First-principles data

orthorhombic WCs₂Se₄ [Pnma, no. 62]
functional: r2SCAN+rVV10
shear modulus: 9 GPa
Young's modulus E: 22 GPa

hexagonal CrSrAs [P6₃/mmc, no. 194]
functional: r²SCAN
mass per unit volume: 4.74 g/cm3
formation energy ΔEcp relative to the most competing phases: 167 meV atom⁻¹
cohesive energy Ec: 3.41 eV atom⁻¹
N(EF): 0.14 per eV per atom

orthorhombic TaO₄B [Pmma, no. 51]
functional: HSE06
calculated minimum direct energy gap: 4.98 eV
calculated band gap including spin-orbit coupling: 4.64 eV
mass per unit volume: 5.89 g/cm3
formation energy ΔEcp relative to the most competing phases: 46 meV atom⁻¹
lab value: TaO4B (behierite, I41/amd): density = 7.86 g/cm³

La2NiAlO6 [R32]
functional: PBEsol+DMFT at 600 K
magnetic-ion contribution to the states at the poorer edge of that gap: 0.0 %

W3TeSe2S3 [Cmc21]
functional: r2SCAN+rVV10
mass per unit volume: 8.39 g/cm3
formation energy ΔEcp relative to the most competing phases: 16 meV atom⁻¹
cohesive energy Ec: 5.37 eV atom⁻¹

tetragonal Mg₃BaTe₄ [I4̄2m, no. 121]
functional: r²SCAN
total magnetic moment per atom: 0.00 Bohr magnetons per atom

cubic MoC
functional: r²SCAN
ΔEf: 0.16 eV atom⁻¹
lab value: MoC (simple hexagonal, P-6m2): formation enthalpy = -8.4 kJ/mol (298 K)

cubic MoMnO₄ [F4̄3m, no. 216]
functional: r²SCAN
ΔEf: -2.08 eV atom⁻¹
lab value: MoMnO4 (C2/m): formation enthalpy = -284.8 kcal/mol (298 K, solution calorimetry)

monoclinic Cd₃SeS₂I₄ [Pm, no. 6]
functional: HSE06
cell volume per atom: 43.3 A^3/atom

orthorhombic FeZrSb [Pnma, no. 62]
functional: PBE
mass per unit volume: 8.11 g/cm3
formation energy ΔEcp relative to the most competing phases: 46 meV atom⁻¹
cohesive energy Ec: 5.04 eV atom⁻¹
N(EF): 0.68 per eV per atom

GdRh2Zn [Fm-3m]
functional: PBE
ΔEf: -0.58 eV atom⁻¹

tetragonal AgBSe₂ [I4̄2d, no. 122]
functional: PBE
total magnetic moment per atom: 0.00 Bohr magnetons per atom